| crystal | space group | system | functional | remark | result |
|---|---|---|---|---|---|
| fcc Co | - | +1% biaxial strain in the (110) plane, other dimensions held | MEAM (force field) | - | strain energy per atom 3.052 meV/atom; ⟨σ_∥⟩ (tension positive) 4.317 GPa |
| tetragonal Sr2HfRuO6 | I4/m | -1.2% uniaxial strain along [110] | SevenNet-l3i5 (machine-learned potential) | - | strain energy per atom 1.447 meV/atom; uniaxial stress (tension positive) -2.932 GPa |
| tetragonal LaYAl2O6 | P4/mmm | +3% biaxial strain in the (001) plane, other dimensions held | PW91 | - | strain energy per atom 24.79 meV/atom; ⟨σ_∥⟩ (tension positive) 12.00 GPa |
| hexagonal In4O4SeS | P-6m2 | -0.5% biaxial strain in the (0001) plane | AM05 | - | strain energy per atom 0.477 meV/atom; ⟨σ_∥⟩ (tension positive) -0.992 GPa |
| stannite Cu2ZnSnS4 | - | +2.25% shear strain between [110] and [001] | PET-OMAD-S (machine-learned potential) | - | strain energy per atom 1.269 meV/atom; shearing stress 0.913 GPa |
| tetragonal Ag6InSn | P4/mmm | +1.5% biaxial strain in the (001) plane | PET-OMat-S (machine-learned potential) | - | strain energy per atom 0.513 meV/atom; ⟨σ_∥⟩ (tension positive) 0.231 GPa |
| monoclinic LiNbO3 | P2_1/c | +3% uniaxial strain along [010] | PET-MAD-S 1.6 (machine-learned potential) | - | strain energy per atom 3.327 meV/atom; uniaxial stress (tension positive) 3.168 GPa |
| monoclinic ordered Mg0.6Zn0.4O | C2/m | +3% uniaxial strain along [001], other dimensions held | SevenNet-l3i5 (machine-learned potential) | - | strain energy per atom 7.912 meV/atom; uniaxial stress (tension positive) 8.559 GPa |
| rhombohedral ordered Sn0.3Si0.7 | R3m | -0.8% biaxial strain in the (0001) plane | r2SCAN+rVV10 | - | strain energy per atom 1.678 meV/atom; ⟨σ_∥⟩ (tension positive) -1.416 GPa |
| rhombohedral Ti4VCN4 | R3m | +0.5% uniaxial strain along [0001] | GFN1-xTB (tight binding) | - | strain energy per atom 0.285 meV/atom; uniaxial stress (tension positive) 1.403 GPa |
| cubic TaRu3 | Pm-3m | +0.5% uniaxial strain along [110] | r2SCAN | doubtful: the k-mesh, or the interpolation on it, may be too coarse | strain energy per atom 0.356 meV/atom; uniaxial stress (tension positive) 1.748 GPa |
| cubic TaMnCoAl | F-43m | -0.75% uniaxial strain along [110] | PW91 | - | strain energy per atom 0.741 meV/atom; uniaxial stress (tension positive) -2.323 GPa |
| hexagonal ordered In0.5Ga0.5S | P-6m2 | -1.5% uniaxial strain along [1-100] | PET-OMAD-S+D3(BJ) (machine-learned potential) | - | strain energy per atom 1.136 meV/atom; uniaxial stress (tension positive) -1.124 GPa |
| baddeleyite-type HfO2 | - | -3% uniaxial strain along [100] | PBE | - | strain energy per atom 7.676 meV/atom; uniaxial stress (tension positive) -6.515 GPa |
| HfTiNb2N4 | P2/m | +1.5% biaxial strain in the (001) plane, other dimensions held | MACE-MPA-0 (machine-learned potential) | - | strain energy per atom 9.060 meV/atom; ⟨σ_∥⟩ (tension positive) 8.553 GPa |
| orthorhombic AuHgPb8 | C222 | +3% biaxial strain in the (010) plane | vdW-DF-cx | doubtful: it includes the strain energy of another functional's geometry | strain energy per atom 21.77 meV/atom |